* wurtzite CdS (P63mc), As on S's site: r2SCAN+rVV10 (remark: this charge state isn't settled) nearest-neighbour As–Cd distance, charge state +1 2.61 Å, distance of the As atom from the lattice site, charge +1 0.03 Å